Calculated properties

We ran r²SCAN+rVV10 on the band of the wag of SiH2 bonded to Ge and Si (one mode per cell) at the reacting site after the step Si2H6(g) → Si2H5* + H* (at two bonded surface atoms (bare Ge and bare Ge)) on Si(110) slab with H atoms on the remaining surface sites (1.3 nm² surface cell) (remark: not checked against measurements; this method's intensities are noisy on Si and Ge, and weak ones by twofold or more; the product may have lower forms) and found that its infrared intensity (per cell, field normal to the surface) is 74 km/mol.
We ran DFT-PBEsol on the band of the twist of NH2 bonded to Hf and N (mixed with the rock of NH2 bonded to Hf and N; bend of NH bonded to Hf and N; one mode per cell) at the reacting site after the step O-HfCl3* + N2H4 → O-HfCl2(NHNH2)* + HCl (earlier: HfCl4 binds at O-H and loses Cl as HCl) on α-cristobalite SiO2(101) with 4.9 single silanols per nm² (1.6 nm² cell) (remark: not checked against measurements; the product may have lower forms; rough, from few k-points) and found that its infrared intensity (per cell, summed over both in-plane directions) is 16 km/mol.